Computed values

LiAlTaP3 in Ama2, no. 40 | DFT (PBE) | electronic DOS in a window of about ±0.4 eV centered on the Fermi energy 0.289 states/eV per atom
WMoS2Se2 in Pm, -1.5% biaxial strain in the (001) plane | GLLB-SC | harmonic mean of the directional hole effective masses 0.870 mₑ
Li2CoCl4 in Cmmm | DFT (PBEsol) | atomic volume 18 Å3/atom
GaBSb2 in P3m1, no. 156 | DFT (PBEsol) | formation energy 0.3 eV per atom
MgMnTe2 in P3m1, no. 156 | DFT (PBEsol) | formation energy -0.3 eV per atom
Rb2Sn2H5Br in P4/mmm | DFT (PBE) | a-axis lattice constant 4.571 Å | unit-cell edge length c 10.80 Å | calculated density 3.628 g/cc | mean nearest-neighbour distance 2.474 Å | minimum first-shell distance around Sn 2.046 Å | longest Sn–neighbour distance in the first coordination sphere 2.291 Å
HfZrNbN3 in I4mm, no. 107, +2% biaxial strain in the (110) plane | MACE-MPA-0 (machine-learned potential) | atomic volume 12 Å3/atom
NaCl-type SnS, on the lattice of SnSe | SevenNet-l3i5 (machine-learned potential) | bulk modulus B 35 GPa [expt.: unstrained SnS (alpha): bulk modulus 36.6 GPa]
TiNbCSi in R3m | DFT (PBEsol) | electronic DOS in a window of about ±0.2 eV centered on the Fermi energy 0.584 states/eV per atom | mean carrier speed at the Fermi energy 4.258 10⁵ m/s
K2CuF4 in C2/m, no. 12 | r2SCAN meta-GGA | magnetization M 0.1 μ_B/atom
MgBe2P2 in P-3m1, no. 164, on the lattice of MgBe2As2 | PET-OMat-S (machine-learned potential) | lowest q = 0 optical phonon frequency ν_opt (minus sign if imaginary) 130.0 cm-1
B3 ZnO, +1.5% uniaxial strain along [111] | DFT (PBEsol) | energy difference ΔE with respect to the unstrained lattice 1.319 meV per atom | applied uniaxial stress (σ > 0 for tension) 2.541 GPa